At the DD-PBE0 on HSE06 geometries level, C on Si's site next to Pt on Si's site in diamond cubic Si in Fd-3m (charge -1, spin 1/2, about Cs symmetry, nucleus: Si with 3 Si at 2.37 Å and 1 Pt at 2.40 Å, 2.4 Å from the atom with the most spin) (remark: rough, as it's sensitive to the k-mesh; the isotropic part lacks core polarization) shows an isotropic ²⁹Si hyperfine coupling a of -159 MHz and an axial ²⁹Si hyperfine coupling b (A∥ = a + 2b) of -17.6 MHz.